{"formula": "YGa3N4", "sg": "Cmc2_1", "xc": "r2SCAN", "E_f [eV/atom]": -0.94}
{"formula": "Fr4SnTe4", "sg": "I-42m", "xc": "the RPA on the volume (on r²SCAN's orbitals)", "RPA atomic volume [Å³ per atom]": 51.64}
{"formula": "chalcopyrite lithium indium selenide", "xc": "r²SCAN+rVV10", "cell volume per atom [Å³ per atom]": 25.8}
{"formula": "Sr2FeAuS4", "sg": "Cmcm", "xc": "r2SCAN", "mass per unit volume [g/cm^3]": 4.45, "energy relative to competing phases [meV atom⁻¹]": 107, "cohesive energy per atom [eV/atom]": 4.26}
{"formula": "Fr3SbTe4", "sg": "I-43m", "xc": "r²SCAN+rVV10", "cell volume per atom [Å³ per atom]": 49.0}
{"formula": "YCoC", "sg": "Cmcm", "xc": "r2SCAN", "mass per unit volume [g/cm^3]": 5.63, "energy relative to competing phases [meV atom⁻¹]": 284, "cohesive energy per atom [eV/atom]": 5.57, "N(E_F) [per eV per atom]": 0.51}
{"formula": "Sc3GaO4", "sg": "P21/m", "xc": "r2SCAN", "cell volume per atom [Å³ per atom]": 14.3}
{"formula": "AcNbO4", "sg": "P2/c", "xc": "HSE06", "calculated smallest direct band-gap energy E_g,dir [eV]": 5.25}
{"formula": "Mn2WO6", "sg": "P321", "xc": "r²SCAN+U", "remark": "the magnetic order is undecided", "maximum local magnetic moment [μ_B]": 3.46, "J_s [T]": 0.96, "energy of the lowest non-ferromagnetic order relative to the ferromagnetic state [meV per magnetic atom]": 0.0}
{"formula": "MgNiZrO4", "sg": "P2/c", "xc": "r²SCAN+U", "mass per unit volume [g/cm^3]": 5.26, "energy relative to competing phases [meV atom⁻¹]": 45}
{"formula": "BaMo2O6", "sg": "R3m", "xc": "r2SCAN", "cell volume per atom [Å³ per atom]": 15.4}
{"formula": "strontium triarsenide(111) surface", "sg": "C2/m", "xc": "r2SCAN", "surface formation energy [J/m²]": 0.55}
{"formula": "CuV2S4", "sg": "Fd-3m", "xc": "r2SCAN", "cell volume per atom [Å³ per atom]": 17.1}
{"formula": "CsOs3W2O14", "sg": "R-3m", "xc": "r²SCAN+U", "remark": "the magnetic order is undecided", "maximum local magnetic moment [μ_B]": 0.64, "J_s [T]": 0.00, "magnitude of the spin polarisation of the Fermi-level density of states [%]": 24}
{"formula": "Ti2RhCu2Ge2Si2", "sg": "P4/nmm", "case": "compare: mixture", "xc": "BEEF-vdW against the same mixture relaxed again", "E(compound) − E(competing-phase mixture) in BEEF-vdW [meV atom⁻¹]": 73}
{"formula": "Y2Fe3Si4", "sg": "Cmcm", "xc": "r2SCAN", "remark": "the magnetic order is undecided", "maximum local magnetic moment [μ_B]": 2.62, "J_s [T]": 0.00, "magnitude of the spin polarisation of the Fermi-level density of states [%]": 0.00, "energy of the lowest non-ferromagnetic order relative to the ferromagnetic state [meV per magnetic atom]": -2}